DFT results

| crystal | space group | functional | remark | result | observed |
|---|---|---|---|---|---|
| Zn7Ni8SnO16 | R-3m | r2SCAN+U | - | maximum magnetic moment on an individual atom 1.69 μ_B; magnetisation μ$_{0M}$ 0.00 T; E(lowest non-FM order) − E(FM) -11 meV per magnetic atom | - |
| magnesiochromite (magnesium chromite) | - | r2SCAN | - | maximum magnetic moment on an individual atom 2.41 μ_B; magnetisation μ$_{0M}$ 0.00 T; E(lowest non-FM order) − E(FM) -40 meV per magnetic atom | ordered moment 2.63 μB (for Cr, 4.2 K) |
| Mn$_{6}$Si$_{2}$B | P-62m | PBEsol | the magnetic order is undecided | maximum magnetic moment on an individual atom 1.80 μ_B; magnetisation μ$_{0M}$ 0.00 T; magnitude of the spin polarisation P at the Fermi energy 0.00 %; E(lowest non-FM order) − E(FM) -2 meV per magnetic atom | - |
| GeW$_{17}$Se$_{36}$ | P-6m2 | r2SCAN+rVV10 | the magnetic order is undecided | maximum magnetic moment on an individual atom 0.19 μ_B; magnetisation μ$_{0M}$ 0.02 T; E(lowest non-FM order) − E(FM) 0.0 meV per magnetic atom | - |
| BiMg$_{2}$O$_{4}$ | Fd-3m | r2SCAN | - | maximum magnetic moment on an individual atom 0.16 μ_B; magnetisation μ$_{0M}$ 0.00 T; magnitude of the spin polarisation P at the Fermi energy 0.00 %; E(lowest non-FM order) − E(FM) -7 meV per magnetic atom | - |
| Nd2Fe12P7 | P-6 | r2SCAN | 4f moments left out; the magnetic order is undecided | maximum magnetic moment on an individual atom 2.88 μ_B; magnetisation μ$_{0M}$ 0.00 T; magnitude of the spin polarisation P at the Fermi energy 0.00 %; E(lowest non-FM order) − E(FM) -31 meV per magnetic atom | - |
| LiGdCu2Sb2 | P3m1 | r2SCAN | the magnetic order is undecided | maximum magnetic moment on an individual atom 7.05 μ_B; magnetisation μ$_{0M}$ 0.00 T; E(lowest non-FM order) − E(FM) -1 meV per magnetic atom | - |
| Sr$_{8}$Mn$_{3}$N$_{8}$ | C2/m | r2SCAN+U | the magnetic order is undecided | maximum magnetic moment on an individual atom 3.34 μ_B; magnetisation μ$_{0M}$ 0.03 T; magnitude of the spin polarisation P at the Fermi energy 87 %; E(lowest non-FM order) − E(FM) -13 meV per magnetic atom | - |
| Ca$_{3}$Co$_{4}$Ga$_{4}$ | I-43m | r2SCAN | - | maximum magnetic moment on an individual atom 1.37 μ_B; magnetisation μ$_{0M}$ 0.00 T; magnitude of the spin polarisation P at the Fermi energy 0.00 %; E(lowest non-FM order) − E(FM) -57 meV per magnetic atom | - |
| Zn2V4O9 | P1 | r2SCAN+U+rVV10 | - | maximum magnetic moment on an individual atom 1.41 μ_B; magnetisation μ$_{0M}$ 0.47 T; E(lowest non-FM order) − E(FM) 5 meV per magnetic atom | - |
| CaFe$_{6}$Al$_{6}$ | Immm | r2SCAN | - | maximum magnetic moment on an individual atom 2.31 μ_B; magnetisation μ$_{0M}$ 0.75 T; magnitude of the spin polarisation P at the Fermi energy 8 %; E(lowest non-FM order) − E(FM) 11 meV per magnetic atom | - |
| Sc$_{4}$CoPt$_{3}$ | Pmmm | r2SCAN | - | maximum magnetic moment on an individual atom 1.63 μ_B; magnetisation μ$_{0M}$ 0.00 T; magnitude of the spin polarisation P at the Fermi energy 0.00 %; E(lowest non-FM order) − E(FM) -60 meV per magnetic atom | - |
| MnFeGa | P6$_{3}$/mmc | r2SCAN | - | maximum magnetic moment on an individual atom 3.49 μ_B; magnetisation μ$_{0M}$ 1.75 T; magnitude of the spin polarisation P at the Fermi energy 70 %; E(lowest non-FM order) − E(FM) 29.3 meV per magnetic atom | - |
| Sc$_{7}$WB$_{24}$O$_{48}$ | P1 | r2SCAN | the magnetic order is undecided | maximum magnetic moment on an individual atom 1.45 μ_B; magnetisation μ$_{0M}$ 0.04 T; E(lowest non-FM order) − E(FM) 0.0 meV per magnetic atom | - |
| Nd$_{2}$Co$_{13}$Ru$_{4}$ | R3m | r2SCAN | 4f moments left out | maximum magnetic moment on an individual atom 1.96 μ_B; magnetisation μ$_{0M}$ 1.16 T; magnitude of the spin polarisation P at the Fermi energy 51 %; E(lowest non-FM order) − E(FM) 29 meV per magnetic atom | - |
| cryolite-type sodium hexafluoronickelate(III) | - | r2SCAN+rVV10 | - | maximum magnetic moment on an individual atom 2.19 μ_B; magnetisation μ$_{0M}$ 0.00 T; E(lowest non-FM order) − E(FM) -1 meV per magnetic atom | - |